First-principles data

| Formula | Symmetry | Method | Density [g/cm³] | Energy above competing phases [meV/atom] | Cohesive energy [eV/atom] |
|---|---|---|---|---|---|
| CsTaN$_{2}$ | I$\bar{4}$2d, #122 | r²SCAN | 6.66 | -251 | 5.68 |